Computed values

formula  symmetry  system  functional  remark  result
amorphous Al₂O₃ MIM capacitor with Pt(111) electrodes  -  Al atom (bonded to 3 O at 1.74 to 1.78 Å and 1 Pt at 2.45 Å; 2.1 Å into the amorphous Al2O3 from the electrode's outer plane) in a stack  r2SCAN ΔSCF  atoms' shifts narrowly missed their lab check; one small model of the interface; the shift's zero is unsure by a few tenths of an eV; the frozen core made Al's shifts 12% off in test molecules  core-level Al 2p binding-energy shift (relative to the mean line 3 to 5.5 Å from the metal in the amorphous Al2O3) -1.04 eV
wurtzite AlN  -  As replacing Al (As_Al), charge -2, atom: Al with 5 N at 1.93 to 2.08 Å, 4.6 Å from the defect  PBEsol ΔSCF on r2SCAN geometries  such values missed their lab check, which had only other elements  core-level Al 2p binding-energy shift (relative to the perfect crystal) -0.80 eV
α-Al₂O₃  #167  In replacing Al (In_Al), charge 0, atom: Al with 6 O at 1.86 to 1.96 Å, 3.7 Å from the defect  r2SCAN ΔSCF  such values missed their lab check, which had only other elements  core-level Al 2p binding-energy shift (relative to the perfect crystal) 0.06 eV; initial-state part of the Al 2p shift (relative to the perfect crystal) 0.07 eV; final-state (screening) part of the Al 2p shift (relative to the perfect crystal) -0.01 eV
amorphous Al₂O₃ film on amorphous In₃GaZn₂O₈  -  Al atom (bonded to 5 O at 1.83 to 1.89 Å; 2.6 Å from the defect's centre; 4.9 Å into the amorphous Al2O3 from the interface) at interstitial H (charge +1; 4.1 Å into the amorphous Al2O3 from the interface) in a stack  r2SCAN ΔSCF on HSE06 geometries  atoms' shifts narrowly missed their lab check; one small model of the interface; includes a wider rearrangement of the stack; the frozen core made Al's shifts 12% off in test molecules  core-level Al 2p binding-energy shift (relative to the same atom without the defect) 0.52 eV